Computed values

Within r2SCAN with semicore states, an O atom (bonded to 2 Ga and 1 Zn at 1.85 to 2.08 Å) in low-density a-InGaZnO$_{4}$ (ρ = 4.75 g/cm³) (melt-quench model no. 6, without defects) (remark: such values missed their lab check; a learned potential made the glass) is found to have a ¹⁷O quadrupole coupling C_Q (eQV_zz/h) of 4.87 MHz.